Computed values

[PET-OMat-S (machine-learned potential)] hexagonal W3NbC4 (No. 187): softest optical mode frequency at q = 0 (negative if unstable) = 102.8 cm⁻¹
[r2SCAN] Si7C (Pmm2), +2.4% uniaxial strain along [010]: softest optical mode frequency at q = 0 (negative if unstable) = 143.7 cm⁻¹
[r2SCAN] rhombohedral ordered In0.25Al0.75P0.25Sb0.75 (No. 160), uniaxial strain ε = -3% along [11-20]: softest optical mode frequency at q = 0 (negative if unstable) = 41.04 cm⁻¹
[r2SCAN] rhombohedral Mg2Cu3Si (No. 166): softest optical mode frequency at q = 0 (negative if unstable) = 107.9 cm⁻¹
[vdW-DF3-opt1] tetragonal ordered BeMgSe0.5Te1.5 (No. 115): softest optical mode frequency at q = 0 (negative if unstable) = 34.70 cm⁻¹
[r2SCAN] Zn3Se2Te (Imm2), -3% biaxial strain in the (001) plane: softest optical mode frequency at q = 0 (negative if unstable) = 56.91 cm⁻¹, mean clamped-ion dielectric constant = 6.955, zero-frequency electronic refractive index (directional average) = 2.637
[SG4] tetragonal HfGaAl2 (No. 123): softest optical mode frequency at q = 0 (negative if unstable) = 124.4 cm⁻¹
[HSEsol] TiAl3-type NbGa3, uniaxial strain ε = +1.6% along [001]: softest optical mode frequency at q = 0 (negative if unstable) = 90.41 cm⁻¹
[PET-OMAD-S (machine-learned potential)] rhombohedral Ga3Al2N4Sb (No. 160): softest optical mode frequency at q = 0 (negative if unstable) = 29.93 cm⁻¹
[PET-OMat-S (machine-learned potential)] orthorhombic Ba2PtAu (No. 38): softest optical mode frequency at q = 0 (negative if unstable) = 50.15 cm⁻¹
[PBEsol] hexagonal TiB2, ε_biax = -1.2% in the (10-10) plane: softest optical mode frequency at q = 0 (negative if unstable) = 533.6 cm⁻¹
[PBEsol] InGa2BSb4 (Pm): softest optical mode frequency at q = 0 (negative if unstable) = 27.47 cm⁻¹
[LDA] ZnPb3O4 (Pmm2): softest optical mode frequency at q = 0 (negative if unstable) = 48.73 cm⁻¹
[PBEsol] tetragonal RbLi2SeCl (No. 107): softest optical mode frequency at q = 0 (negative if unstable) = 61.89 cm⁻¹, mean clamped-ion dielectric constant = 3.398, zero-frequency electronic refractive index (directional average) = 1.843, birefringence (ne − no) = -0.054
[PBEsol] tetragonal HfZn3 (No. 123): softest optical mode frequency at q = 0 (negative if unstable) = 105.2 cm⁻¹
[PET-OMat-S (machine-learned potential)] cubic LiZrIrSn (No. 216): softest optical mode frequency at q = 0 (negative if unstable) = 145.5 cm⁻¹, lattice thermal conductivity at 300 K, averaged over x, y and z = 8.485 W/(m·K), mean κ_lat of the monoisotopic crystal at T = 300 K = 8.830 W/(m·K)
[HSE12s] orthorhombic ordered Al0.5In0.5Sc (No. 47), constrained to the MgSc2In lattice: softest optical mode frequency at q = 0 (negative if unstable) = 114.2 cm⁻¹
[N12] tetragonal LaYAuZn (No. 99): softest optical mode frequency at q = 0 (negative if unstable) = 78.87 cm⁻¹
[MACE-MPA-0 (machine-learned potential)] orthorhombic RbInSe (No. 63), uniaxial strain ε = +1% along [010]: softest optical mode frequency at q = 0 (negative if unstable) = 37.98 cm⁻¹
[PBEsol] tetragonal HfNbRh6 (No. 123): softest optical mode frequency at q = 0 (negative if unstable) = 123.2 cm⁻¹, e-ph resistivity at 300 K (I ∥ ab) = 8.251 μΩ-cm, phonon contribution to the c-axis resistivity at 300 K = 10.51 μΩ-cm, EPC constant λ = 0.247, mean free path le of conduction electrons at 300 K = 11.68 nm
[r2SCAN+rVV10] monoclinic WF3 (No. 12), ε_biax = +1.6% in the (001) plane: softest optical mode frequency at q = 0 (negative if unstable) = 182.4 cm⁻¹
[r2SCAN] tetragonal AgO: softest optical mode frequency at q = 0 (negative if unstable) = 44.41 cm⁻¹, lattice thermal conductivity at 300 K, averaged over x, y and z = 3.537 W/(m·K), κph(300 K) perpendicular to the c axis = 3.379 W/(m·K), lattice contribution to the c-axis thermal conductivity at 300 K = 3.852 W/(m·K), mean κ_lat of the monoisotopic crystal at T = 300 K = 3.558 W/(m·K)
[PBEsol] monoclinic ordered Cs2CaTe1.5S0.5 (No. 8), shear strain of +4.5% between the [001] and [010] directions: softest optical mode frequency at q = 0 (negative if unstable) = 25.58 cm⁻¹, mean clamped-ion dielectric constant = 3.995, zero-frequency electronic refractive index (directional average) = 1.999
[PET-OMat-S (machine-learned potential)] BaAu2P4 (I4/mmm): softest optical mode frequency at q = 0 (negative if unstable) = 30.47 cm⁻¹